First-principles data

Crystal	System	Method	Remark	ε(+1/0) − E_VBM, a-In2O3 [eV]
V_O + 2 F near the a-HfO2/a-In2O3 interface	2.0 Å into the a-HfO2 from interface 1	TASK	one site in one model; the glass itself may hold the carrier; the same calculation in HSE06 missed its lab check	0.11